DFT results

GaCdInF6 [#149]
functional: SCAN
remark: doubtful: it includes the strain energy of another functional's geometry
formation energy from the elements: -2.45 eV/atom

PbCu7 [#139]
functional: WC
D(E) averaged from about 0.2 eV below to about 0.2 eV above EF: 0.312 states/eV per atom